First-principles data

Compound  Space group  Theory  Ratio of the lowest singlet exciton's binding energy to G0W0's least direct gap [%]
orthorhombic F1 Ga1 O1  Pnma  derived from G0W0 with the Bethe-Salpeter equation (from r²SCAN) and from G0W0 from r²SCAN  8.7